Computed values

rev-vdW-DF2 run on C diffusion along the coincidence interface of Cu(111) with two sheets of graphene, matched at 12:13 surface cells, rotated by 16.1°, graphene strained by -1.5% and -1.5% (remark: the same calculation in r2SCAN missed its lab check; an idealized interface) finished: migration barrier of the interstitial C (along [-101]) = 0.41 eV, migration barrier of the interstitial C (along [1-21]) = 0.41 eV
RPBE run on in-plane diffusion of C in the Σ = 7 (321)[-111] symmetric tilt grain boundary of Cu (fcc) (remark: the same calculation in r2SCAN missed its lab check) finished: migration barrier of the interstitial C (along [-111]) = 0.63 eV, migration barrier of the interstitial C (along [1-45]) = 0.63 eV